1. alpha-Y₂TiO₅: PBEsol K0 145 GPa
2. FePdSb₆ (C2/m, #12): r²SCAN+rVV10 K0 92 GPa
3. W₂CuAl₅ (P4̄m2, #115): PBEsol K0 164 GPa
4. Fe₄RhGa₂ (R3̄m, #166): r²SCAN K0 164 GPa
5. Al₁₅Ge₁₆SbO₄₈ (P312, #149): r²SCAN K0 139 GPa
6. Hf₂HgN (Cmcm, #63): LDA K0 180 GPa
7. Th₅Ge₃ (P6₃/mcm, #193): r²SCAN K0 84 GPa
8. Sc₃IrCu₂ (P3̄m1, #164): r²SCAN K0 119 GPa